Crystal & Space group & Theory & Calculated band gap [eV] \\
\hline
V3MoP6O24 & P1 & HSE06 & 0.73 \\
SnFe2Ba3O9 & P-3m1 & HSE06 & 0.00 \\